First-principles data

Cs8Co2S5Br3 (#8) by r2SCAN+rVV10 (remark: the magnetic order is undecided) → net magnetic moment μ 0.00 μB per atom
Ti3VO6 (#5) by r2SCAN+U+rVV10 (remark: the magnetic order is undecided) → net magnetic moment μ 0.00 μB per atom